First-principles data

With DFT (PBEsol), we obtain for Ta4Ir5P5 in I-4 (at 2 GPa) a calculated band gap of 0.85 eV.

Calculations on Ag4SeO5 in #87 (cell parameters taken from Ag4TeO5) with SG4 yield a calculated band gap of 0.00 eV.

With HSE06 hybrid DFT, we obtain for SnO2 in #122 a calculated band gap of 4.12 eV. Measurements on SnO2 (rutile, P42/mnm) find a band gap of 3.6 eV (single crystal).

With HSE06 hybrid DFT, we obtain for MoFeSr2O6 in #123 (P4/mmm-ordered, unlike-pair fraction 67%) (remark: doubtful) a calculated band gap of 0.00 eV. As measured, MoFeSr2O6 (double perovskite, P4/mmm) has a band gap of 0 eV (metallic, no gap).

Calculations on AlLu4Mg3 in #123 with HSE06 hybrid DFT yield a calculated band gap of 0.00 eV.

Calculations on BaSBr in #71 with r2SCAN+D4 yield a calculated band gap of 2.77 eV.

Calculations on CH4N2S in Pmc21 (at 4 GPa) with HSE06+D3 yield a calculated band gap of 4.24 eV.

With HSE12, we obtain for Au3W in #59 (uniaxial [010] strain of +1.5%, laterally clamped) a calculated band gap of 0.00 eV.

With v2-sregTM, we obtain for HgSiS in #156 a calculated band gap of 0.46 eV.

With HSE06 hybrid DFT, we obtain for P2Se in P-3m1 a calculated band gap of 0.00 eV.

Calculations on C22H18Cl2N2Pd in #2 (under an applied pressure of 2 GPa) with HSE06+D3(BJ) yield a calculated band gap of 3.73 eV.

With r2SCAN meta-GGA, we obtain for Mo4TaSc in #12 a calculated band gap of 0.00 eV.

Calculations on Cu3NiO6 in #65 with r2SCAN meta-GGA yield a calculated band gap of 0.00 eV.

Calculations on Al3FeSc4 in #123 (+2.4% biaxial strain parallel to (001)) with DFT (PBEsol) yield a calculated band gap of 0.00 eV.

With r2SCAN meta-GGA, we obtain for In3AsSb2 in #164 a calculated band gap of 0.00 eV.

Calculations on C4H12F4O2Te2Ge2 in #2 (under an applied pressure of 4.5 GPa) with LC-ωPBE yield a calculated band gap of 9.26 eV.